Computed values

HSE06 predicts that SiAsS (P-1) has a calculated direct band gap of 2.60 eV and a calculated band gap in the presence of spin-orbit coupling of 1.94 eV.

r2SCAN predicts that LaMgPd2Al (P4/nmm) has a magnetization M of 0.00 μB/atom.

r2SCAN predicts that the (102) surface plane of Al32Sb16P15N (I-4) has a surface formation energy of 0.78 J/m².

r2SCAN gives Heusler Pd2MnIn a ρ of 9.80 g/cm^3, a decomposition energy (negative if stable) of -4 meV per atom, a cohesive energy of 4.02 eV per atom and a DOS at the Fermi level of 0.41 per eV per atom.

r²SCAN+rVV10 gives the (0001) surface of ZnC2Se2O6F6 (R-3) a CBM depth below vacuum (semi-local functional) of 2.81 eV and a VBM depth below vacuum (semi-local functional) of 7.12 eV.

r2SCAN predicts that Sc2Ir3Al (P-3m1) has a modulus of rigidity (G) of 108 GPa and an elastic modulus of 275 GPa.

spin-polarised G0W0 from HSE06 gives RbCrF6 (R-3) (start: HSE06) an onset of empty d states above EC in HSE06-based G0W0 of 0.00 eV.

r²SCAN+rVV10 predicts that Ni6CuAl (P4/mmm) has a largest atom-resolved magnetic moment of 0.62 μ_B, a magnetization of 0.39 T, an unsigned degree of spin polarisation at EF of 49 % and a lowest energy among non-FM spin configurations, referenced to FM of 43 meV per magnetic atom.

r²SCAN+rVV10 predicts that CaPd4Al8 (I4/mmm) has a ρ of 5.43 g/cm^3, a decomposition energy (negative if stable) of 32 meV per atom, a cohesive energy of 4.54 eV per atom and a DOS at the Fermi level of 0.26 per eV per atom.

r2SCAN predicts that the (010) surface plane of Mg2ZnTe3 (Cc) (remark: on (010), next to Te and Zn) has a H2 dissociation barrier relative to the adsorbed molecule at the r2SCAN level of 1.40 eV, a r2SCAN H2(g) dissociative chemisorption barrier of 1.295 eV, an E_ads(dissociated H2, adjacent fragments, r2SCAN) of 1.17 eV and an energy of the H2 dissociation transition state with the r2SCAN functional of 1.29 eV.

HSEsol gives cubic BAs (spin-paired calculation) a calculated energy band gap of 1.75 eV. Experimentally, BAs (F-43m) has a band gap of 1.8 eV (approximate value).

r²SCAN+U gives BaCaV2O7 (Pnma) a ρ of 3.91 g/cm^3 and a decomposition energy (negative if stable) of 1 meV per atom.

r2SCAN predicts that Tm7Ta8AuC16 (P-1) has a modulus of rigidity (G) of 138 GPa and an elastic modulus of 337 GPa.

r²SCAN+rVV10 gives the (10-12) surface plane of La2GdO3 (P-3m1) a surface formation energy of 1.09 J/m².

r2SCAN gives CuV16Si7O56 (R-3) (remark: the magnetic order is undecided) a magnetization M of 0.01 μB/atom.

r²SCAN, from the Fermi surface predicts that Co3Si2 (P-3m1) has an average plasma frequency ωp of 4.75 eV.